{"formula": "gas-phase protolysis MoOCl4 + (CH3)3CNH2 → MoO((CH3)3CNH)Cl3 + HCl", "xc": "transition-state theory with Eckart tunneling on ωB97M-V//ωB97X-D3(BJ)", "remark": "this method missed its lab check on rates", "log10(k∞/cm³ molecule⁻¹ s⁻¹) at 100 °C": -19.0, "log10(k∞/cm³ molecule⁻¹ s⁻¹) at 200 °C": -18.2, "log10(k∞/cm³ molecule⁻¹ s⁻¹) at 300 °C": -17.7, "log10(k∞/cm³ molecule⁻¹ s⁻¹) at 400 °C": -17.3}
{"formula": "the gas-phase protolysis Ir(acac)(CO)2 + HCOOH → Ir(HCOO)(CO)2 + Hacac", "case": "Hacac: acetylacetone (enol), acac: acetylacetonate", "xc": "transition-state theory with Eckart tunneling on r²SCAN-D4//ωB97X-D3(BJ)", "remark": "the same calculation in ωB97M-V missed its lab check on rates; a lower saddle may exist", "log10(k∞/cm³ molecule⁻¹ s⁻¹) at 100 °C": -17.7, "log10(k∞/cm³ molecule⁻¹ s⁻¹) at 200 °C": -17.0, "log10(k∞/cm³ molecule⁻¹ s⁻¹) at 300 °C": -16.5, "log10(k∞/cm³ molecule⁻¹ s⁻¹) at 400 °C": -16.2}
{"formula": "the gas-phase ligand exchange Cu(iPr-amd) + Al(CH3)3 → Cu(CH3) + Al(iPr-amd)(CH3)2", "case": "iPr-amd: N,N'-diisopropylacetamidinate", "xc": "transition-state theory with Eckart tunneling on r²SCAN-D4//ωB97X-D3(BJ)", "remark": "not checked against measurements; in ωB97M-V at 300 °C it's limited by collisions, so only an upper bound; overstated, as the saddle lies below the reactants", "log10(k∞/cm³ molecule⁻¹ s⁻¹) at 100 °C": -9.5, "log10(k∞/cm³ molecule⁻¹ s⁻¹) at 200 °C": -9.5, "log10(k∞/cm³ molecule⁻¹ s⁻¹) at 300 °C": -9.4, "log10(k∞/cm³ molecule⁻¹ s⁻¹) at 400 °C": -9.4}
{"formula": "protolytic elimination of C2H6 from Al(C2H5)3 + HCl to form Al(C2H5)2Cl in the gas phase", "xc": "transition-state theory with Eckart tunneling on CCSD(T)//ωB97X-D3(BJ)", "remark": "the same calculation in ωB97M-V missed its lab check on rates; overstated, as the saddle lies below the reactants", "log10(k∞/cm³ molecule⁻¹ s⁻¹) at 100 °C": -13.4, "log10(k∞/cm³ molecule⁻¹ s⁻¹) at 200 °C": -13.3, "log10(k∞/cm³ molecule⁻¹ s⁻¹) at 300 °C": -13.3, "log10(k∞/cm³ molecule⁻¹ s⁻¹) at 400 °C": -13.2}